{"formula": "LiAlSiGeO₆", "sg": "C2", "xc": "PBEsol+D3", "remark": "doubtful: it includes the strain energy of another functional's geometry", "enthalpy of formation [eV per atom]": -2.51}
{"formula": "CoFe", "sg": "P-6m2", "case": "(11-20) surface, 7.4 Å film", "xc": "DFT (LDA)", "remark": "doubtful", "N(E) within ~0.2 eV of EF [states/eV per atom]": 2.604}
{"formula": "CoAs₂", "sg": "P2₁/c", "case": "(0 1 0) facet, 8.7 Å film", "xc": "DFT-PBEsol", "avg. NN distance rNN [Å]": 2.266, "extent of the slab's atomic coordinates along the surface normal [Å]": 7.523, "min. internuclear distance [Å]": 2.205}
{"formula": "GaAlN₂", "sg": "Cm", "case": "neutral interstitial aluminum, 36-atom cell", "xc": "DFT (r2SCAN)", "maximum change in position of a host atom [Å]": 1.153}
{"formula": "RuIrCo", "sg": "P3m1", "xc": "MACE-MPA-0 (machine-learned potential)", "enthalpy of formation [eV per atom]": 0.10}
{"formula": "CsTlClBr", "sg": "P4mm", "xc": "DFT-PBEsol", "remark": "doubtful", "conduction-band effective mass [m₀]": 0.42}
{"formula": "WTiSi₂", "sg": "P6̄m2", "case": "(0 1 0) facet, 4.5 Å film", "xc": "DFT-PBE", "specific surface energy [J m⁻²]": 2.07}
{"formula": "Ga₃N₂As", "sg": "I4̄m2", "case": "(1 0 0) facet, 7.0 Å film", "xc": "DFT-PBE", "work function φ [eV]": 4.03}
{"formula": "La3YO6", "sg": "P3m1", "case": "(11-20) surface, 3.8 Å film", "xc": "DFT-PBEsol", "specific surface energy [J m⁻²]": 0.96}
{"formula": "AuIn₂", "sg": "P4/nmm", "case": "(1 0 0) facet, 3.5 Å film", "xc": "r2SCAN+rVV10", "remark": "doubtful: it includes the strain energy of another functional's geometry", "specific surface energy [J m⁻²]": 0.66}
{"formula": "In2AlGa3N6", "sg": "Cm", "xc": "DFT-PBE", "conduction-band effective mass [m₀]": 0.12}
{"formula": "InGaS₃", "sg": "R32", "case": "neutral gallium antisite on the indium site, 30-atom cell, from the pure elements", "xc": "PET-MAD-S 1.6 (machine-learned potential)", "formation enthalpy [eV]": 0.33}